Simulation summary

r²SCAN+rVV10 run on slab model of the monoclinic ZrO2 (111) surface (P21/c, free-standing, 6 cation layers), bare, doped with 2 N for O and 1 O vacancy per 49 Å² cell, dopants in the outermost cation layer (remark: this method missed its lab check) finished: ΔE_seg referenced to the centre of the slab (negative favours segregation) = -0.571 eV per N